First-principles data

We ran PBEsol on r²SCAN geometries on the I1 stacking fault on (0001) in InN (P63mc) (under 3% compressive strain along the plane's normal, counting the work against that constant stress) and found that its electron potential energy discontinuity at the fault, positive if higher on the cation-face side is -0.118 eV.
When the (0001) I3 (T2) stacking fault in hexagonal GaP (P63mc) is calculated with HSE06 on r²SCAN geometries, the electron potential energy discontinuity at the fault, positive if higher on the cation-face side is -0.001 eV.
We ran HSE06 on r²SCAN geometries on the intrinsic stacking fault on (111) in ZnS (F-43m) (under 2% compressive biaxial strain in the plane) and found that its electron potential energy discontinuity at the fault, positive if higher on the cation-face side is 0.010 eV.
We ran LDA on r²SCAN geometries on the I1-type BSF on (0001) in hexagonal GaAs (P63mc) and found that its electron potential energy discontinuity at the fault, positive if higher on the cation-face side is 0.003 eV.